Calculated properties

SiO2 on 4H-SiC(1-100), Si atom (bonded to 1 O at 1.64 Å and 3 C at 1.85 to 1.91 Å; 1.8 Å from the defect's centre; 0.1 Å into the 4H-SiC from the interface) at a C dangling bond (backed by three Si) (charge 0; spin moment 1 μB; 0.4 Å into the 4H-SiC from the interface) in a stack by HSE06 ΔSCF (remark: atoms' shifts narrowly missed their lab check; one small model of the interface; the mean of any spin-split line; the frozen core made Si's shifts 12% too large in test molecules) => change in the same atom's Si 2p binding energy on introducing the defect -0.05 eV